First-principles data

Calculations on Ti2AsPSe8 (C2/m) (-3.6% biaxial strain in the (001) plane) with rev-vdW-DF2 yield a density of states N(E) averaged over approximately E_F ± 0.4 eV of 0.382 states/eV per atom, an E_strain of 17.33 meV per atom and a half-trace of the in-plane stress tensor (compression negative) of -3.770 GPa.

With r2SCAN+rVV10, we obtain for Ga2AlN2P (No. 186) (-4.5% uniaxial strain along [1-100]) a density of states N(E) averaged over approximately E_F ± 0.4 eV of 0.054 states/eV per atom, an E_strain of 17.09 meV per atom and a tension-positive uniaxial stress of -8.629 GPa.

Calculations on hexagonal URe2 (+1% uniaxial strain along [0001]) with DFT-PBEsol yield a density of states N(E) averaged over approximately E_F ± 0.4 eV of 1.736 states/eV per atom, an E_strain of 0.940 meV per atom and a tension-positive uniaxial stress of 1.806 GPa.

With DFT-HSE06, we obtain for Sc8BiSbTe6 (No. 42) (-2% uniaxial strain along [010]) a density of states N(E) averaged over approximately E_F ± 0.4 eV of 0.412 states/eV per atom.

Calculations on Mo16AgAu (C2/m) with HSE12 yield a density of states N(E) averaged over approximately E_F ± 0.4 eV of 0.595 states/eV per atom.

Calculations on Zn8Se5STe2 (No. 22) with DFT-PBEsol yield a density of states N(E) averaged over approximately E_F ± 0.4 eV of 0.319 states/eV per atom.

With DFT-PBEsol, we obtain for SmCuGe (No. 63) a density of states N(E) averaged over approximately E_F ± 0.4 eV of 2.654 states/eV per atom and a largest local magnetic moment (spin contribution) of 5.508 μ_B.

With SCAN+rVV10, we obtain for Pt2P (No. 123) a density of states N(E) averaged over approximately E_F ± 0.4 eV of 0.315 states/eV per atom.

With MS-B86bl, we obtain for manganese(II) hydride (MnH2) (No. 139) (at 5 GPa) (remark: not the ground state) a density of states N(E) averaged over approximately E_F ± 0.4 eV of 0.397 states/eV per atom and a largest local magnetic moment (spin contribution) of 2.779 μ_B.

Calculations on Na2PdNiO4 (No. 10) (spins up-up-down) with AM05 yield a density of states N(E) averaged over approximately E_F ± 0.4 eV of 0.420 states/eV per atom, a degree of spin polarisation around E_F of 9.40 %, a largest local magnetic moment (spin contribution) of 1.397 μ_B and a ΔE with respect to the FM-start solution of 16.75 meV per Ni atom.

Calculations on germanium ditelluride (GeTe2) (No. 205) with DFT-PBEsol (remark: doubtful) yield a density of states N(E) averaged over approximately E_F ± 0.4 eV of 0.483 states/eV per atom.

With DFT (LDA), we obtain for Hf4NbS8Te2 (No. 156) a density of states N(E) averaged over approximately E_F ± 0.4 eV of 0.296 states/eV per atom.

Calculations on Mo2Fe3Co (No. 194) with N12 yield a density of states N(E) averaged over approximately E_F ± 0.4 eV of 1.346 states/eV per atom, a degree of spin polarisation around E_F of 11.60 % and a largest local magnetic moment (spin contribution) of 1.107 μ_B.

With r2SCAN-L, we obtain for Ti6Cr7 (No. 166) a density of states N(E) averaged over approximately E_F ± 0.4 eV of 1.048 states/eV per atom.

With DFT (LDA), we obtain for Sr3Au2Zn2As4 (No. 164) a density of states N(E) averaged over approximately E_F ± 0.4 eV of 0.118 states/eV per atom.

Calculations on Ge13Sn3 (No. 160) with DFT-PBEsol yield a density of states N(E) averaged over approximately E_F ± 0.4 eV of 0.076 states/eV per atom.

With DFT-PBEsol, we obtain for Ni3Ag6InSb (No. 8) (+0.5% uniaxial strain along [010]) a density of states N(E) averaged over approximately E_F ± 0.4 eV of 0.522 states/eV per atom, an E_strain of 0.069 meV per atom and a tension-positive uniaxial stress of 0.163 GPa.

With DFT (LDA), we obtain for Ge2Sb2Se5 (No. 156) a density of states N(E) averaged over approximately E_F ± 0.4 eV of 0.339 states/eV per atom.

With DFT-HSE06, we obtain for Mg2Y2Rh4SnSi3 (No. 2) (P-1 order with 42% unlike pairs) a density of states N(E) averaged over approximately E_F ± 0.4 eV of 0.348 states/eV per atom.

Calculations on TaNb3Au8 (Immm) with DFT (LDA) yield a density of states N(E) averaged over approximately E_F ± 0.4 eV of 0.364 states/eV per atom.

Calculations on PtPdNi2 (R-3m) (no spin) with DFT-PBEsol yield a density of states N(E) averaged over approximately E_F ± 0.4 eV of 2.033 states/eV per atom and an E − E(FM start) of 56.41 meV per Ni atom.

With DFT-PBEsol, we obtain for Fe3In4 (C2/m) (at 4 GPa) a density of states N(E) averaged over approximately E_F ± 0.4 eV of 0.833 states/eV per atom and a largest local magnetic moment (spin contribution) of 1.994 μ_B.

Calculations on HfSnTe4 (No. 164) (at 2 GPa) with r2SCAN+D3(BJ) yield a density of states N(E) averaged over approximately E_F ± 0.4 eV of 0.295 states/eV per atom.

With SOGGA, we obtain for In4Al3N6Sb (No. 160) (remark: doubtful) a density of states N(E) averaged over approximately E_F ± 0.4 eV of 0.117 states/eV per atom.